Calculated properties

r²SCAN run on YNb2Ru5B2 (space group Cmmm) finished: mean Y Bader volume = 13.1 Å³, mean Nb Bader volume = 12.9 Å³, mean Ru Bader volume = 16.8 Å³, mean B Bader volume = 7.9 Å³
r²SCAN run on Na2PtH4 (space group I4/mmm) finished: mean Na Bader volume = 9.3 Å³, mean Pt Bader volume = 30.1 Å³, mean H Bader volume = 10.3 Å³